Calculated properties

aqueous Si-N acid hydrolysis of SiF3-NHSiH3 (SiN cluster model) with H3O⁺, associative attack at 1 molar etchant, with 3 more water molecules included explicitly / LC-ωPBE-D3(BJ)/SMD//B3LYP-D4 (remark: this method missed its lab check; probably too high, as the hydronium must stay beside the bond) / ΔG of the reactant complex vs. separated reactants (25 °C) 36.9 kJ mol⁻¹ / ΔG_TS1 relative to the sum of the isolated reactants (Si–O bond making, T = 25 °C) 55.9 kJ mol⁻¹ / Gibbs free energy of the first intermediate (adduct) relative to the separated reactants at 25 °C 47.0 kJ mol⁻¹ / Gibbs energy ΔG at 25 °C of transition state 2 (2 hydrogen transfers) referenced to infinitely separated reactants 47.5 kJ mol⁻¹ / G_rel of the product complex (25 °C, reference: infinitely separated reactants) -25.8 kJ mol⁻¹
aqueous cleavage of the B-O bond of B(OH)2-OPO(OH)2 (a cluster model of borophosphosilicate glass) by water, 3 additional explicit water molecules, pure water, associative mechanism / LC-ωPBE-D3(BJ)/SMD//B3LYP-D4 (remark: this method missed its lab check) / ΔG of the reactant complex vs. separated reactants (25 °C) -12.7 kJ mol⁻¹ / ΔG_TS1 relative to the sum of the isolated reactants (B–O bond making, T = 25 °C) 13.1 kJ mol⁻¹ / Gibbs free energy of the first intermediate (adduct) relative to the separated reactants at 25 °C -2.5 kJ mol⁻¹ / ΔG(IM2) relative to isolated reactants (adduct, T = 25 °C) -3.9 kJ mol⁻¹ / G_rel of the 3rd TS (B-O bond-breaking step, T = 25 °C, zero at isolated reactants) 6.7 kJ mol⁻¹ / G_rel of the product complex (25 °C, reference: infinitely separated reactants) -26.6 kJ mol⁻¹